Computed values

According to r²SCAN, an N vacancy near the interface of SiO2 on GaN(1-100) (4.4 Å into the GaN from interface 1, at a site bonded to 4 Ga) (remark: one site in one model; one charge is only metastable; the same calculation in HSE06 missed its lab check) has an Et − Ev (+3/+2), GaN of -0.14 eV, an Et − Ev (+3/+1), GaN of -0.14 eV, an Et − Ev (+2/+1), GaN of -0.14 eV and an Et − Ev (0/-1), GaN of 2.51 eV.
At the HSE level, C on N's site with added H near the interface of Al2O3 on GaN(0001) (1.5 Å into the GaN from interface 1, the Ga face, (0001), of GaN against Al2O3) (remark: one site in one model; a metastable level; includes a wider rearrangement of the stack; its depth differs with its charge; this method missed its lab check) shows an Et − Ev (+4/+3), GaN of 0.63 eV and an Et − Ev (+3/+2), GaN of 0.98 eV.
At the HISS level, substitutional F on the N site near the interface of Si3N4 on the polar faces of GaN (in the GaN, 6.1 Å away from interface 1 with Si3N4, gallium face (0001)) (remark: one site in one model; the same calculation in HSE06 missed its lab check) shows an Et − Ev (+2/0), GaN of 3.06 eV.